{"formula": "NiSi2", "sg": "Fm-3m", "case": "interstitial C, under 1 bar each of CH4 and H2, if no compound forms", "xc": "r2SCAN", "remark": "not checked against measurements", "log10 of the carbon solubility (atoms per host atom) at 100 °C": -53.7, "log10 of the carbon solubility (atoms per host atom) at 400 °C": -27.1, "log10 of the carbon solubility (atoms per host atom) at 800 °C": -14.5}